Computed values

When gaseous S(NEt2)2⁺ (doublet, cation of: bis(diethylamido)sulfur) is calculated with ωB97X-D3(BJ), the shortest S-N distance (center to ligand) is 1.598 Å, the longest S-N distance (center to ligand) is 1.654 Å and the N-S-N angle is 108 degrees.